DFT results

a-InGaZnO$_4$ at a low density of 5.53 g/cm³, O atom (bonded to 2 Ga and 1 Zn; 3.38 Å from the defect) at interstitial H (charge -1; as a hydroxyl; nearest metals Zn at 2.4 Å, Zn at 2.4 Å, Ga at 2.5 Å, In at 2.9 Å and Ga at 2.9 Å) / r²SCAN (remark: not checked against measurements; a learned potential made the glass; metals trap two of the electrons, and in HSE06 such forms are almost never as stable as charge +1; includes a lasting rearrangement of the glass; without the cell's charged background, about 0.2 eV higher per unit of positive charge; with the core hole its sign may differ) / initial-state ΔBE(O 1s) vs. the O mean in the defect-free film: -0.29 eV / defect-induced initial-state shift in the O 1s binding energy of the same atom: -0.45 eV
amorphous multicomponent oxide with In, Ga and Zn cations in a mole ratio of 2:1:1, O atom (bonded to 3 In; 3.24 Å from the defect) at an O vacancy holding two H (charge 0; as two H on metals; the missing O was bonded to 2 In and 2 Zn; nearest metals Zn at 2.0 Å, In at 2.1 Å, In at 2.2 Å, Zn at 2.5 Å and Zn at 3.4 Å) / r²SCAN (remark: not checked against measurements; a learned potential made the glass; with the core hole its sign may differ) / initial-state ΔBE(O 1s) vs. the O mean in the defect-free film: -0.42 eV / defect-induced initial-state shift in the O 1s binding energy of the same atom: 0.05 eV
amorphous In-Zn oxide (In:Zn = 1:3), O atom (bonded to 2 In and 2 Zn; 3.21 Å from the defect) at an O vacancy (charge 0; the missing O was bonded to 2 In and 2 Zn; nearest metals Zn at 1.6 Å, Zn at 1.8 Å, In at 1.9 Å, In at 2.8 Å and Zn at 2.9 Å) / r²SCAN (remark: not checked against measurements; a learned potential made the glass; with the core hole its sign may differ) / initial-state ΔBE(O 1s) vs. the O mean in the defect-free film: 0.24 eV / defect-induced initial-state shift in the O 1s binding energy of the same atom: -0.03 eV
Ga$_2$O$_3$ (amorphous), O atom (bonded to 3 Ga; 2.42 Å from the defect) at an O vacancy holding one H (charge +1; as H on metal; the missing O was bonded to 3 Ga; nearest metals Ga at 1.8 Å, Ga at 2.0 Å, Ga at 2.9 Å, Ga at 3.0 Å and Ga at 3.4 Å) / r²SCAN (remark: not checked against measurements; a learned potential made the glass; without the cell's charged background, about 0.2 eV higher per unit of positive charge; with the core hole its sign may differ) / initial-state ΔBE(O 1s) vs. the O mean in the defect-free film: -0.04 eV / defect-induced initial-state shift in the O 1s binding energy of the same atom: 0.17 eV
amorphous In-Ga oxide (In:Ga = 1:1), O atom (bonded to 3 In; to 4 In without the defect; 3.74 Å from the defect) at interstitial H (charge +1; as a hydroxyl; nearest metals In at 2.7 Å, In at 2.7 Å, In at 2.9 Å, Ga at 2.9 Å and In at 3.0 Å) / r²SCAN (remark: not checked against measurements; a learned potential made the glass; without the cell's charged background, about 0.2 eV higher per unit of positive charge; with the core hole its sign may differ) / initial-state ΔBE(O 1s) vs. the O mean in the defect-free film: -0.18 eV / defect-induced initial-state shift in the O 1s binding energy of the same atom: -0.25 eV
amorphous multicomponent oxide with In, Ga and Zn cations in a mole ratio of 4:2:3, O atom (bonded to 2 In and 1 Ga; 3.04 Å from the defect) at interstitial H (charge -1; as H on metal; nearest metals In at 1.9 Å, In at 2.1 Å, In at 3.0 Å, Zn at 3.3 Å and Ga at 3.6 Å) / r²SCAN (remark: not checked against measurements; a learned potential made the glass; usually not the lowest form at this charge; without the cell's charged background, about 0.2 eV higher per unit of positive charge; with the core hole its sign may differ) / initial-state ΔBE(O 1s) vs. the O mean in the defect-free film: 0.38 eV / defect-induced initial-state shift in the O 1s binding energy of the same atom: -0.03 eV
amorphous multicomponent oxide with In, Ga and Zn cations in a mole ratio of 2:2:1, O atom (bonded to 1 In, 2 Ga and 1 Zn; to 1 In and 2 Ga without the defect; 2.98 Å from the defect) at interstitial H (charge -1; as H on metal; nearest metals Zn at 1.8 Å, In at 1.8 Å, Ga at 2.5 Å, Ga at 3.1 Å and In at 3.2 Å) / r²SCAN (remark: not checked against measurements; a learned potential made the glass; usually not the lowest form at this charge; without the cell's charged background, about 0.2 eV higher per unit of positive charge; with the core hole its sign may differ) / initial-state ΔBE(O 1s) vs. the O mean in the defect-free film: -0.10 eV / defect-induced initial-state shift in the O 1s binding energy of the same atom: -0.12 eV
amorphous multicomponent oxide with In, Ga and Zn cations in a mole ratio of 1:1:2, O atom (neighbours Ga at 1.85 Å (which has 4 O), Zn at 1.99 Å (4 O), Zn at 2.04 Å (4 O), Zn at 2.22 Å (4 O); 2.37 Å from the defect) at interstitial H (charge -1; as H on metal; nearest metals Zn at 1.7 Å, In at 1.9 Å, Zn at 2.3 Å, Zn at 2.9 Å and Ga at 3.1 Å) / r²SCAN (remark: not checked against measurements; a learned potential made the glass; usually not the lowest form at this charge; includes a lasting rearrangement of the glass; without the cell's charged background, about 0.2 eV higher per unit of positive charge; with the core hole its sign may differ) / initial-state ΔBE(O 1s) vs. the O mean in the defect-free film: -0.15 eV / defect-induced initial-state shift in the O 1s binding energy of the same atom: -0.59 eV